PBE0-D3(BJ) predicts that gaseous Sr(C5Me5)2 has a shortest Sr–C bond distance between the central atom and a ligand of 2.748 Å, a longest center-to-ligand Sr-C distance of 2.753 Å, an IAO partial charge of the central Sr atom of 1.92 e and a Bader charge of the central Sr atom of 1.49 e.